First-principles data

r²SCAN run on YAuCd [P4/mmm, tetragonal] finished: density = 9.898 g/cm³, mean distance to the nearest neighbour = 3.046 Å, lattice constant a = 3.726 Å, lattice constant c = 9.624 Å, mean distance from Y to its 10 nearest neighbours = 3.126 Å
r²SCAN run on Sr₂LiCuP₂ [Pmm2, orthorhombic], 2 + 2 superlattice finished: density = 3.947 g/cm³, mean distance to the nearest neighbour = 2.655 Å, lattice constant a = 4.167 Å, lattice constant b = 4.286 Å, lattice constant c = 14.49 Å, mean distance from Cu to its 3 nearest neighbours = 2.380 Å